Cl on S's site beside Cl on S's site in the same plane in free-standing monolayer 2H-WS2
functional: rev-vdW-DF2
remark: not checked against measurements
formation energy when neutral (from Cl2 gas and α-S): 2.64 eV

Mo on W's site beside an adatom of H in free-standing monolayer 2H-WSe2
functional: r2SCAN+rVV10
remark: the same atoms are lower as another defect; not checked against measurements
formation energy when neutral (from bcc Mo, H2 gas and bcc W): 1.36 eV

Ni-for-Mo substitution in a freestanding 2H-phase MoSe₂ monolayer
functional: hybrid DFT (HSE06)
remark: a hybrid suits the metal reservoir poorly; a lower bound, as the guest's own compounds aren't counted; not checked against measurements
formation energy when neutral (Mo-rich, with Ni from fcc Ni): 4.01 eV
formation energy when neutral (Se-rich, with Ni from fcc Ni): 1.70 eV

Nb-for-S substitution in a freestanding 2H-phase MoS₂ monolayer
functional: r2SCAN+rVV10
remark: not checked against measurements
formation energy when neutral (from bcc Nb and α-S): 4.17 eV

As_In in free-standing monolayer InSe
functional: hybrid DFT (HSE06)
remark: a lower bound, as the guest's own compounds aren't counted; not checked against measurements
formation energy when neutral (In-rich, with As from solid As): 2.26 eV
formation energy when neutral (Se-rich, with As from solid As): 0.97 eV

O on B's site beside an adatom of H in free-standing monolayer h-BN
functional: r2SCAN+rVV10
remark: the same atoms are lower as another defect; depends on the cell's size; not checked against measurements
formation energy when neutral (from O2 gas, H2 gas and α-B): 5.31 eV

Ru-for-Mo substitution in a freestanding 2H-phase MoTe₂ monolayer
functional: hybrid DFT (HSE06)
remark: a hybrid suits the metal reservoir poorly; a lower bound, as the guest's own compounds aren't counted; not checked against measurements
formation energy when neutral (Mo-rich, with Ru from hcp Ru): 0.87 eV
formation energy when neutral (Te-rich, with Ru from hcp Ru): -0.13 eV